First-principles data

| Formula | Case | Functional | Remark | Hole capture barrier E$_{b}$ (classical, CCD, initial charge state q = -1) [eV] |
|---|---|---|---|---|
| diamond cubic Si | complex of Pt at a substitutional site and a Li interstitial defect, spin state with total moment 1 μB for defect charge 0 and 2 μB for defect charge -1 | HISS | the spin is unsure; from an extrapolated curve; such barriers missed their lab check, and real ones can be far lower | 1.48 |